{"formula": "rhombohedral InCuSi₂O₆", "sg": "R3", "xc": "HSE06", "mean atomic volume [A^3/atom]": 10}
{"formula": "monoclinic NiPt₂Fe", "sg": "P2/m", "xc": "PBEsol", "electronic DOS in a window of about ±0.2 eV centered on the Fermi energy [states/eV per atom]": 0.952, "mean carrier speed at the Fermi energy [10⁵ m/s]": 3.388, "spin polarisation near the Fermi level [%]": -60.11, "maximum spin magnetic moment on a single atom [Bohr magnetons]": 2.973}
{"formula": "monoclinic SbSe₂", "sg": "C2/m", "case": "started as C2", "xc": "rev-vdW-DF2", "E_form [eV atom⁻¹]": -0.2}
{"formula": "Mg6SnAl", "sg": "P4/mmm", "case": "+0.5% biaxial strain in the (100) plane", "xc": "MVS", "electronic DOS in a window of about ±0.2 eV centered on the Fermi energy [states/eV per atom]": 0.343}